{"formula": "Rb2TeO3", "sg": "P321", "case": "+0.75% biaxial strain in the (0001) plane", "xc": "PET-OMAD-S (machine-learned potential)", "lowest zone-center optical phonon frequency (negative if imaginary) [cm⁻¹]": 51.14}
{"formula": "2H-SZn", "case": "uniaxial [112̄0] strain of -1.6%", "xc": "DFT (PBEsol)", "lowest zone-center optical phonon frequency (negative if imaginary) [cm⁻¹]": 69.28, "average lattice thermal conductivity at 300 K [W m⁻¹ K⁻¹]": 40.80, "lattice thermal conductivity perpendicular to the c axis at 300 K [W m⁻¹ K⁻¹]": 40.54, "c-axis phonon thermal conductivity κ_ph at T = 300 K [W m⁻¹ K⁻¹]": 41.34, "lattice thermal conductivity (κ_xx + κ_yy + κ_zz)/3 at 300 K with one isotope per element [W m⁻¹ K⁻¹]": 46.59, "experiment": "unstrained SZn (phase not stated): thermal conductivity 0.27 W/(cm K), or 27 W/(m K) (300 K, pulse method); unstrained SZn (sphalerite, F-43m): thermal conductivity 26.6 W/(m K); unstrained SZn (wurtzite, P63mc): thermal conductivity 27 W/(m K) (in the basal plane)"}